Calculated properties

[DFT-r2SCAN] In1 O4 Os1 in P21212: calculated density = 8.73 g/cc, cohesive energy of the solid = 5.03 eV/atom
[DFT-r2SCAN] CsBaF3 in Pnma: calculated density = 4.41 g/cc, signed distance to the hull of all other phases (positive above) = 56 meV/atom, cohesive energy of the solid = 4.67 eV/atom